crystal & functional & E − E_start [eV] \\
\hline
Si: silicon with 2 B and 1 N added, and 2 Si removed, in charge state −1, structure 03ce9f & PBEsol & -0.39 \\